{"formula": "Sc2CBi", "sg": "R-3m", "xc": "r²SCAN", "density [g/cm³]": 6.84, "energy above competing phases [meV/atom]": 10, "cohesive energy [eV/atom]": 5.25, "states at Fermi level [per eV per atom]": 0.28}